{"compound": "interstitially incorporated O2 molecule in underdense amorphous InGaZnO4 (density 5.53 g cm⁻³)", "system": "mean over near-void sites", "method": "HSE", "remark": "a learned potential made the glass; not checked against measurements, and a related check on crystals missed", "(0/2−) defect level below the bottom of the conduction band [eV]": 0.34, "(0/−) defect level below the bottom of the conduction band [eV]": 0.44, "(−/2−) defect level below the bottom of the conduction band [eV]": 0.24}